Calculated properties

## diamond (carbon), substitutional Os dopant, charge -1, spin 1/2, about C3v symmetry, nucleus: C with 3 C at 1.49 to 1.52 Å and 1 Os at 1.85 Å, 1.85 Å from the atom with the most spin, mean of 3 alike
HSE06 results
smallest-magnitude principal component of the carbon-13 HFC tensor: 1.20 MHz
intermediate-magnitude principal value of the ¹³C hyperfine tensor: -4.87 MHz
A(¹³C) principal value (largest in magnitude): -6.13 MHz
core-polarization contribution to the ¹³C isotropic hyperfine coupling constant: -1.63 MHz

## rutile tin(IV) oxide, Sn-site Zn complexed with Sn-site Al, charge -2, spin 1/2, about Cs symmetry, nucleus: O with 1 Al at 2.01 Å and 1 Sn at 2.15 Å, with the most spin
HSE06 results
local p-channel spin population (PAW-sphere projection): 0.726 electrons

## hydroxylated hexagonal-phase La2O3 (0001) (OH coverage = 10.0 nm⁻²), reaction O-AlMe(OiPr)* + H2O → O-Al(OH)(OiPr)* + CH4 (co-reactant's ligand exchange; following O-H* + AlMe2(OiPr) → O-AlMe(OiPr)* + CH4; the grafted Al is bonded to one O and one OH of the surface), 1.20 nm² cell
r2SCAN+rVV10 results
remark: not checked against measurements
adsorption energy before reaction (negative if bound): -0.80 eV
reaction energy after desorption of the gaseous product, relative to the separated reactants: -1.62 eV
energy of the adsorbed products relative to the separated reactants, before desorption: -1.83 eV
E_des (product): 0.20 eV

## SiO2 (amorphous, OH coverage 4.1 nm⁻²), reaction O-H* + Si3H8 → O-SiH2(SiH3)* + SiH4 (first ligand exchange), 1.45 nm² cell
HSE06-D3(BJ)//r2SCAN+rVV10 results
remark: one patch of a glass that a learned potential made
calculated electronic gap of the thin slab model with its surface states prior to the reaction step: 7.32 eV
vacuum-referenced highest occupied level of the unreacted slab: -9.09 eV
E_LUMO − E_vac of the slab before reaction: -1.78 eV
calculated E_gap (thin slab, incl. surface states, TS): 4.26 eV
calculated E_gap (thin slab, incl. surface states, after reaction, any gas product removed): 6.36 eV
vacuum-referenced highest occupied level of the reacted slab once any volatile product has desorbed: -8.18 eV

## SiH2I2* → SiH2I* + I* on Cl-precovered Ni/Si-terminated NiSi(111) (6.9 Cl/nm²), 1.16 nm² cell
rev-vdW-DF2 results
remark: this method missed its lab check on clean surfaces' barriers; it may split as it lands; the barrier may be too low, as DFT didn't follow the whole path
activation barrier relative to the adsorbed reactant: 1.28 eV

## Si diffusion along the Σ3 (110) twist grain boundary in bcc Mo
PBEsol results
remark: the same calculation in r2SCAN missed its lab check
segregation energy referenced to the solute's lowest-energy site in bulk Mo (negative values favor segregation): -0.10 eV

## clean GaN(10-10) surface, N atom (bonded to 2 H and N, and to Ga of the surface; donating an H bond to N; one of 2 alike) of intact adsorbed N2H4, coverage 1.01 per nm²
HSE06 ΔSCF on r2SCAN+rVV10 geometries results
remark: not checked against measurements
N 1s binding energy shift relative to N bonded to 2 H and N in gas-phase N2H4: 0.50 eV

## beta-Si3N4 (P63/m), C on Si's site next to Ti on Si's site, charge +1, spin 1/2, about C1 symmetry, nucleus: Ti with 4 N at 1.85 to 1.97 Å, part of the defect, 3.33 Å from the atom with the most spin
DD-PBE0 on HSE06 geometries results
N↑ − N↓ in the atom's Voronoi cell: -0.003 electrons

## gaseous CuH(CH3O)(acac), acac: acetylacetonate
ωB97X-D3(BJ) results
remark: a species has a lower, rearranged form
molecular dipole moment: 2.84 D

## CH3O adsorbed on Rh(100), 1.16 nm² cell
rev-vdW-DF2 results
remark: the surface itself rearranges; at best metastable in rev-vdW-DF2; a forced packing, past saturation
work function for an areal density of 12.0 adsorbates per nm²: 3.91 eV
mean Bader charge per adsorbate at 12.0 per nm²: -0.44 e

## gas-phase conversion of ScCl3 to Sc(CH3S)Cl2 via protonolysis by CH3SH with release of HCl
collision-limit rate theory on PBE0-D3(BJ)//ωB97X-D3(BJ) results
remark: the same calculation in ωB97M-V missed its lab check on rates; no saddle was found, and the real rate may be far lower
upper limit to log₁₀ k at 100 °C (high-pressure limit, k in cm³ molecule⁻¹ s⁻¹): -19.3
upper limit to log₁₀ k at 200 °C (high-pressure limit, k in cm³ molecule⁻¹ s⁻¹): -17.3
upper limit to log₁₀ k at 300 °C (high-pressure limit, k in cm³ molecule⁻¹ s⁻¹): -15.9
upper limit to log₁₀ k at 400 °C (high-pressure limit, k in cm³ molecule⁻¹ s⁻¹): -15.0

## gaseous Mo(CO)5(SMe2), name: pentacarbonyl(dimethyl sulfide)molybdenum
binary-encounter-Bethe (BEB) theory on Hartree-Fock orbitals with an ωB97M-V threshold results
remark: not checked against measurements
Maxwellian electron-impact ionization rate coefficient at T_e = 2 eV: 1.2e-15 m³/s
Maxwellian electron-impact ionization rate coefficient at T_e = 3 eV: 6.8e-15 m³/s
Maxwellian electron-impact ionization rate coefficient at T_e = 5 eV: 3.6e-14 m³/s
Maxwellian electron-impact ionization rate coefficient at T_e = 10 eV: 1.7e-13 m³/s

## cobalt disilicide (No. 225), Sb on Si's site near Si on Co's site
LAK + defect scattering theory results
remark: not checked against measurements; probably only metastable against splitting into two defects
specific residual resistivity (dilute limit): 9.02 μΩ cm per at.%

## ordered In0.25Al0.75As (No. 215), In-site Ni, an ordered alloy
r2SCAN results
closest nickel–arsenic distance, charge state 0: 2.38 Å
displacement of Ni from the lattice site in charge state 0: 0.01 Å
closest nickel–arsenic distance, charge state -1: 2.37 Å
displacement of Ni from the lattice site in charge state -1: 0.13 Å
closest nickel–arsenic distance, charge state -2: 2.35 Å
displacement of Ni from the lattice site in charge state -2: 0.01 Å

## Hf0.5Zr0.5O2:(Y,Ta) in the polar Pca2₁ phase, on 6.25% and 6.25% of cation sites respectively, (001) film at -2% biaxial strain, one quasi-random Hf14Zr14Y2Ta2O64 cell, uniform polarization reversal with the polar and spacer layers swapping roles
LDA results
remark: the same calculation in r2SCAN+rVV10 missed its lab check; real films switch at far lower fields
forward intrinsic coercive field (maximum-slope estimate from the switching path): 12.8 MV/cm
intrinsic E_c from the steepest slope of the path (backward): 13.2 MV/cm

## Langmuir–Hinshelwood step Ni(tmeda)Cl2* + Al(CH3)2Cl* → Ni(tmeda)Cl* + Al(CH3)2Cl2* on Al-terminated Ni2Al3(10-11), tmeda: tetramethylethylenediamine
r2SCAN+rVV10//rev-vdW-DF2 results
remark: the same calculation in rev-vdW-DF2 missed its lab check; only an estimate, as no saddle converged; further bonds break past the saddle
energy barrier measured from the isolated adsorbed reactants: 0.40 eV

## reaction Zr(CH3O)(MeCp)(CH3)* → Zr(CH3O)(MeCp)* + CH3* on Al-terminated D023-ZrAl3(110)
harmonic transition-state theory on optB88-vdW//rev-vdW-DF2 results
remark: the same calculation in rev-vdW-DF2 missed its lab check on barriers
log10 of the forward rate constant in s⁻¹ at 200 °C: 10.4
log10 of the forward rate constant in s⁻¹ at 300 °C: 10.9
log10 of the forward rate constant in s⁻¹ at 400 °C: 11.3
log10 of the reverse rate constant in s⁻¹ at 300 °C, per site at unit coverages: 7.2

## Al(N(CH3)2)3(ads) + CuCl(ads) → Al(N(CH3)2)3Cl(ads) + Cu(ads) on θ-CuAl2(101) with mixed Al/Cu termination
rev-vdW-DF2 results
remark: the surface itself rearranges
Cu-Cl bond length in the transition state (breaking bond): 2.42 Å
Al···Cl distance in the TS geometry (bond making): 2.46 Å
absolute value of the transition-state imaginary frequency, frozen slab: 65 cm⁻¹
q_ads(TS), net Bader charge: -1.68 e
ZPE(TS) − ZPE(reactant state): 0.02 eV

## α-aluminum(III) oxide, Al-site Zn complexed with O-site C, charge 0, spin 1/2, about C1 symmetry, nucleus: Al with 5 O at 1.80 to 2.03 Å and 1 C at 2.00 Å, 2.0 Å from the atom with the most spin
HSE06 results
remark: this charge is never the stable one; the sign means little, as η is near 1
e²qQ/h of ²⁷Al: 6.34 MHz
nuclear quadrupole coupling asymmetry η: 0.95

## luzonite Ga0.75Al0.25As, Al-site Mn, an ordered alloy, with the pure elements as reservoirs
rev-vdW-DF2 with HSE06 band edges results
remark: not checked against measurements
formation energy for E_F in the middle of the band gap: 1.51 eV
equilibrium charge state for a mid-gap Fermi level: -1 e

## amorphous In-Ga oxide (In:Ga = 3:1), O atom (neighbours In at 2.12 Å (which has 5 O), In at 2.12 Å (6 O), In at 2.18 Å (5 O); 2.54 Å from the defect) at an O vacancy holding one H (charge +1; as H on metal; the missing O was bonded to 3 In and 1 Ga; nearest metals Ga at 2.0 Å, In at 2.1 Å, In at 2.2 Å, In at 2.4 Å and In at 3.6 Å)
LAK on r2SCAN geometries results
remark: such values missed their lab check; a learned potential made the glass
C_Q(¹⁷O): 4.75 MHz
asymmetry parameter of the nuclear quadrupole interaction: 0.81

## monoclinic zirconium(IV) oxide (No. 14), O-site F complexed with Zr-site Ca, charge 0, spin 1/2, on the O site with 3 Zr at a mean 2.09 Å, about C1 symmetry, nucleus: Zr with 7 O at 2.05 to 2.30 Å, 4.03 Å from the atom with the most spin
DD-PBE0 on HSE06 geometries results
remark: this charge is never the stable one; the isotropic part lacks core polarization
⁹¹Zr dipolar hyperfine term T (A∥ = a_iso + 2T): -3.99 MHz

## elementary step SiF3N(CH3)2* → SiF2N(CH3)2* + F* on the Si-terminated (011) surface of PtSi (axes b < a < c)
harmonic transition-state theory on rev-vdW-DF2 results
remark: this method missed its lab check on barriers
log₁₀ of the surface reaction probability per collision from the gas phase at 300 °C: -2.6

## bilayer ZnBr2 on SnS2 (CdI2-type, parallel, AbC AbC), sites lettered from the bottom, anions in capitals, strained to a common lattice
r2SCAN+rVV10 results
remark: not checked against measurements
d_int (distance between the layers' facing atomic planes): 3.194 Å
electrostatic potential difference (vacuum above minus vacuum below): 103.0 mV
ω_shear (rigid layers): 15.6 cm⁻¹
interlayer breathing mode of rigid layers: 29.9 cm⁻¹
sheet density of electrons donated by the lower layer to the upper layer: -2.98 ×10¹² cm⁻²